Computed values

Ge atom at the [1-210]-axis symmetric tilt grain boundary on the (10-12) plane of hcp Ru, one solute atom per 0.69 nm²
functional: DFT (PBEsol)
remark: only its sign in r2SCAN was checked against measurements
Rice-Wang strengthening energy per solute atom (positive = strengthening, negative = embrittling), solute in its most stable site on either fracture surface: -1.48 eV

(V_O + N) complex near the interface of an amorphous Al2O3 layer on ZnO(11-20), 0.5 Å into the amorphous Al2O3 from interface 1
functional: TASK
remark: one site in one model; one charge is only metastable; the defect moves or rebonds away from this site; includes a wider rearrangement of the stack; the same calculation in HSE06 missed its lab check
trap energy ET − EV for the +5/+3 transition, with respect to the ZnO valence band: -1.05 eV
trap energy ET − EV for the +4/+3 transition, with respect to the ZnO valence band: -2.18 eV

wurtzite ZnO (space group P63mc), Tc on Zn's site, charge +3, spin 1, about C3v symmetry, nucleus: Zn with 4 O at 1.95 to 2.09 Å, 3.45 Å from the atom with the most spin, mean of 3 alike
functional: PBEsol on HSE06 geometries
eQV_zz/h (⁶⁷Zn): 16.6 MHz
site spin magnetisation (Voronoi-cell integration): 0.011 electrons

interstitial oxygen near the interface between amorphous Hf0.5Zr0.5O2 and the underlying amorphous SiO2, 5.8 Å into the amorphous Hf0.5Zr0.5O2 from interface 2, bonded to 2 O at charge +2, bonded to 1 Hf + 2 Zr at charge -2, Fermi level at the VBM of amorphous Hf0.5Zr0.5O2, against O2 molecules
functional: HISS
remark: one site in one model; the defect moves or rebonds away from this site; not converged with the cell's size; its depth differs with its charge; not checked against measurements
formation energy of the defect with charge q = -2: 5.62 eV

yttrium oxide (Y2O3) (space group No. 206), bixbyite-type structure, in tension along [110], other stresses relaxed
functional: r2SCAN meta-GGA
true stress σ at a tensile strain of 15%: 18.8 GPa
true stress σ at a tensile strain of 17.5%: 19.0 GPa
true stress σ at a tensile strain of 20%: 18.3 GPa

clean (0001) surface of hexagonal La2O3, C atom (bonded to O and 2 C, and to O of the surface) of intact adsorbed hexafluoroacetylacetone (enol), coverage 0.83 per nm²
functional: r2SCAN on r2SCAN+rVV10 geometries
Q_Bader of C (ground state): 1.14 e

adsorbate-free Ta (110) facet, F atom (in F4W; bonded to W) of reacted WF6 (split into F4W (on Ta) and 2 × F (on Ta)), coverage 0.81 per nm²
functional: PBEsol ΔSCF on r2SCAN+rVV10 geometries
remark: not checked against measurements; other products may be lower
F 1s BE shift (after adding the work function of the surface without adsorbates, reference: F attached to W in WF6 vapor): -3.99 eV

MoO2Br2* dissociation into MoO2Br* and Br* on Si-terminated Mo3Si(110) with 17.7 preadsorbed Mo atoms per nm², 1.35 nm² cell
functional: rev-vdW-DF2
remark: this method missed its lab check on clean surfaces' barriers; it may split as it lands
Ea from the adsorbed reactant: 0.06 eV

alpha-tellurium dioxide, Zn interstitial (Zn_{i})
functional: HSE06 hybrid DFT
minimum Zn–O interatomic distance in charge state -2: 1.92 Å

amorphous Ga-Zn-O with Ga:Zn = 1:5, O atom (bonded to 1 Ga and 2 Zn; 2.68 Å from the defect) at interstitial H (charge -1; as H on metal; nearest metals Zn at 1.6 Å, Ga at 2.6 Å, Zn at 2.7 Å, Zn at 3.0 Å and Ga at 3.0 Å)
functional: r2SCAN meta-GGA
remark: such values missed their lab check; a learned potential made the glass; usually not the lowest form at this charge; includes a lasting rearrangement of the glass
nuclear quadrupole coupling constant C_Q of ¹⁷O: 5.09 MHz
EFG asymmetry parameter η: 0.55

fluorinated monoclinic HfO2(-111) surface with 18.3 F atoms per nm², one impact of a neutral 25 eV Kr atom, incident along the normal, aimed at a point 0.1 Å from the highest Hf atom, on a line that passes 0.54 Å from F 1.8 Å above the top and 0.10 Å from Hf at the top, slab at 0 K, depths below the host's highest atom, negative above it
functional: r2SCAN molecular dynamics
remark: one trajectory, not a mean
projectile kinetic energy Ek at time 1.3 fs: 25.01 eV
projectile kinetic energy Ek at time 9.8 fs: 24.87 eV
projectile kinetic energy Ek at time 18.4 fs: 23.31 eV
projectile kinetic energy Ek at time 29.1 fs: 14.73 eV
projectile kinetic energy Ek at time 41.1 fs: 9.36 eV
projectile kinetic energy Ek at time 56.6 fs: 4.80 eV

AlInP2 (space group No. 115), Ge on the In site (Ge_{In}), with the pure elements as reservoirs
functional: HSE06 hybrid DFT
remark: a lower state may be missing; not checked against measurements
defect formation enthalpy with the Fermi energy at midgap: 0.85 eV
lowest-formation-energy charge state at midgap: 1 e
energy of formation for net charge +1 with the electron chemical potential at the VBM: -0.28 eV
energy of formation for net charge 0 with the electron chemical potential at the VBM: 1.59 eV
energy of formation for net charge -1 with the electron chemical potential at the VBM: 3.76 eV

amorphous In-Ga oxide (In:Ga = 3:1), O atom (neighbours In at 2.12 Å (which has 5 O), In at 2.12 Å (6 O), In at 2.18 Å (5 O); 2.54 Å from the defect) at an O vacancy holding one H (charge +1; as H on metal; the missing O was bonded to 3 In and 1 Ga; nearest metals Ga at 2.0 Å, In at 2.1 Å, In at 2.2 Å, In at 2.4 Å and In at 3.6 Å)
functional: r2SCAN ΔSCF
remark: not checked against measurements; a learned potential made the glass; without the cell's charged background, about 0.2 eV higher per unit of positive charge
O 1s core-level shift (CLS) from the mean O binding energy in the pristine film: -0.20 eV

interstitial F in the subsurface of Sc-terminated ScSi(010), axes c < a < b, 1.7 F atoms/nm², most stable site 2.15 to 4.3 Å deep
functional: rev-vdW-DF2
ν_min(F) (lowest of 3 modes, fixed host): 289 cm^-1
middle of the three vibrational frequencies of F (host atoms fixed): 320 cm^-1
highest of the three vibrational frequencies of F (host atoms fixed): 326 cm^-1

surface reaction CFO_ads → CF_ads + O_ads on single-crystal Ir(100)
functional: r2SCAN+rVV10//rev-vdW-DF2
remark: the same calculation in rev-vdW-DF2 missed its lab check
Ea from the adsorbed reactant: 0.78 eV

distorted, bare (100) slab of cubic TaN, Cl atom (bonded to Ta of the surface) of the adsorbed product of the step MoO2Cl2 → MoO2Cl* + Cl*, coverage 0.65 per nm²
functional: r2SCAN on r2SCAN+rVV10 geometries
remark: the thin slab distorts; the surface is metastable, as it has a lower form; the program warned about the relaxation's electronic state; the product may have lower forms
Q_Bader of Cl (ground state): -0.63 e
Q_Bader of Cl (final state, incl. core-hole charge): 0.01 e
number of electrons gained by the adsorbate on core-hole formation from Bader analysis, which overestimates the charge transfer: 0.47

amorphous In-Zn-O with In:Zn = 1:1, O atom (bonded to 3 In and 1 Zn; 3.08 Å from the defect) at interstitial H (charge -1; as a hydroxyl; nearest metals Zn at 2.3 Å, In at 2.5 Å, Zn at 2.5 Å, Zn at 2.7 Å and In at 3.0 Å)
functional: r2SCAN meta-GGA
remark: such values missed their lab check; a learned potential made the glass; it may ionize in a larger cell; metals trap two of the electrons, and in HSE06 such forms are almost never as stable as charge +1; includes a lasting rearrangement of the glass
nuclear quadrupole coupling constant C_Q of ¹⁷O: 1.41 MHz
EFG asymmetry parameter η: 0.64

paraguanajuatite (bismuth selenide), Ba on the Bi site (Ba_{Bi})
functional: r2SCAN+rVV10 with HSE06 band edges
remark: this method missed its lab check
max. stable charge state q: 0.00 e
lowest stable net charge: -1 e

V_O centre in the near-interface region of the Al2O3/4H-SiC(0001) system, 0.8 Å into the amorphous Al2O3 from interface 1, the Si face, (0001), of 4H-SiC against Al2O3
functional: r2SCAN meta-GGA
remark: one site in one model; shallow levels aren't counted; includes a wider rearrangement of the stack; a lower structure may be missing
favoured charge state with the Fermi energy at the 4H-SiC VBM: 2 e
q(EF = EC), 4H-SiC: 0.00 e

(Zn, Ge)-codoped w-AlN with Zn on 16.7% and Ge on 16.7% of cation sites, stress-free, one quasi-random Al32Zn8Ge8N48 cell, uniform polarization reversal through the layered hexagonal structure
functional: DFT (PBEsol)
remark: the same calculation in r2SCAN+rVV10 missed its lab check; real films switch at far lower fields
intrinsic coercive field from max. dE/dP along the path, forward switching: 35.3 MV/cm
backward-switching intrinsic Ec, from the steepest gradient of the energy–polarization path: 34.3 MV/cm

the reaction SiHCl3* → SiHCl2* + Cl* on Si-terminated TaSi2(10-12) precovered with 6.5 I per nm², 1.53 nm² cell
functional: RPBE//rev-vdW-DF2
remark: not checked against measurements; the surface itself rearranges; an adsorbed state may be short-lived; the layer rearranges into a higher form than its reference, and a lower one may exist; the search may have missed a lower arrangement of the layer
reaction energy with each species adsorbed separately: 2.35 eV

AlCl2 adsorbed on the (10-11) facet of Ni2Al3 with Al as the terminating layer
functional: r2SCAN+rVV10//rev-vdW-DF2
remark: the same calculation in rev-vdW-DF2 missed its lab check
formation energy relative to Al(s), HCl(g) and H2(g): -3.41 eV

aqueous-phase scission of the silicon–oxygen bond in SiF3-OSi(OH)3 (a molecular model for SiO2) by the HF2⁻ ion, 6 further explicit waters, etchant at 1 mol/L, associative path
functional: r2SCAN-D4/SMD//B3LYP-D4
remark: this method missed its lab check
ΔGRC relative to isolated reactants (T = 25 °C): 2.9 kJ mol⁻¹
G(TS1) − G(separated reactants) for Si–F formation at 25 °C: 18.1 kJ mol⁻¹
ΔG of the first intermediate (adduct) vs. separated reactants at 25 °C: -28.1 kJ mol⁻¹
free energy of the Si–F bond-forming/H-transfer transition state TS2 at 25 °C relative to the reactants at infinite separation: -10.3 kJ mol⁻¹
ΔG(IM2) relative to isolated reactants (adduct, T = 25 °C): -46.5 kJ mol⁻¹
Gibbs energy of the third reaction intermediate (adduct) minus the summed Gibbs energies of the individual reactants at 25 °C: -50.4 kJ mol⁻¹

Ge(111), with one H on each top Ge atom, etch step (*Ge)SiH2F → *GeF + SiH2(g) (SiH2 leaving), 1.25 nm² cell
functional: r2SCAN+rVV10
remark: other bonds change too
length of the new germanium–fluorine bond in the reaction product: 1.77 Å

molybdenum (Mo) (space group No. 229), Si_Mo–Cl_Mo defect pair, 108-site supercell, 3.58 Å apart, on lattice sites 3.15 Å apart, sharing no host neighbours
functional: RPBE on rescaled r2SCAN geometries
remark: the same calculation in r2SCAN missed its lab check on indium's pairs in Cu and Ag; may not be converged with the k-mesh
pair binding energy (positive when binding is favorable): -0.061 eV

Ge–O bond-breaking reaction between OH⁻ and GeF3-OSi(OH)3 (germanium silicate in the cluster approximation) under aqueous conditions, 3 further explicit waters, etchant at 1 mol/L, associative path
functional: ωB97M-V/SMD//B3LYP-D4
remark: this method missed its lab check
electronic energy of the pre-reaction complex with respect to the separated reactants: -109.1 kJ mol⁻¹
electronic energy of intermediate 1 (adduct) referenced to the infinitely separated reactants: -153.7 kJ mol⁻¹
relative electronic energy of TS2 (2 H transfers, separated reactants as zero): -146.7 kJ mol⁻¹
ΔEel(separated reactants → adduct IM2): -226.7 kJ mol⁻¹
ΔE‡_elec (separated reactants → TS3, Ge–O bond formation): -207.3 kJ mol⁻¹
electronic energy of adduct INT3 minus the sum of the electronic energies of the isolated reactants: -225.9 kJ mol⁻¹

amorphous Ga2O3, O atom (bonded to 4 Ga at 1.85 to 2.16 Å), defect-free, quenched sample 5
functional: LAK on r2SCAN geometries
remark: such values missed their lab check; a learned potential made the glass; the sign means little, as η is near 1
nuclear quadrupole coupling constant C_Q of ¹⁷O: 2.21 MHz

Al(CH3)3F* dissociation into Al(CH3)3* and F* on Al-terminated Al3Ta(110) with 8.6 preadsorbed C atoms per nm², 1.4 nm² cell
functional: r2SCAN+rVV10//rev-vdW-DF2
remark: the same calculation in rev-vdW-DF2 missed its lab check on clean surfaces' barriers; the surface itself rearranges; the layer rearranges into a lower form than its reference; the layer has a lower arrangement that the search missed; counts from the reactant's rearranged layer; may include a further rebuilding of the surface; further bonds break past the saddle
Ea from the adsorbed reactant: 1.16 eV

α-cristobalite SiO2(101) with 4.9 single silanols per nm², reaction O-SiH2(NEt2)* + NH3 → O-SiH(NH2)(NEt2)* + H2 (co-reactant's ligand exchange; following O-H* + SiH2(NEt2)2 → O-SiH2(NEt2)* + HNEt2; the grafted Si is bonded to one O of the surface), 1.63 nm² cell
functional: HSE06-D3(BJ)//r2SCAN+rVV10
remark: not checked against measurements
E(pre-reaction complex) − E(surface) − E(gas-phase reactant): -0.69 eV
reaction energy after byproduct desorption, relative to the separated reactants: -0.62 eV
relative energy of the adsorbed product state before desorption (separated reactants = 0): -0.71 eV
energy required to desorb the gaseous product: 0.09 eV

a Ga vacancy near the interface of pseudomorphic In0.5Ga0.5As on InP(001), 5.2 Å into the In0.5Ga0.5As from interface 1, at a site bonded to 4 As
functional: HSE06 hybrid DFT
remark: one site in one model; a broken-symmetry spin state; this method missed its lab check
effective correlation energy U (negative for negative-U behavior), charge state -2: 0.32 eV

bond-breaking step that turns adsorbed CHNC(CH3)NCH into adsorbed CHNC(CH3)NC plus hydrogen adatom on Al/Ru-terminated RuAl(110)
functional: RPBE//rev-vdW-DF2
remark: not checked against measurements
reaction energy with each species adsorbed separately: -0.77 eV

the reaction Al(CH3)3* → Al(CH3)2* + CH3* on Al-terminated γ-TiAl(110) precovered with 6.6 I per nm², 1.37 nm² cell
functional: rev-vdW-DF2
remark: this method missed its lab check on clean surfaces' barriers; the surface itself rearranges; the saddle has no imaginary mode on a rigid slab; the layer rearranges into a higher form than its reference, and a lower one may exist; may include a further rebuilding of the surface; getting through the layer probably has a higher barrier
Ea from the adsorbed reactant: 1.71 eV